Within r2SCAN+D3(BJ), yellow InI3 ((001)-plane biaxial strain: +1.5%) is found to have a volume per atom of 44.7 Å^3/atom.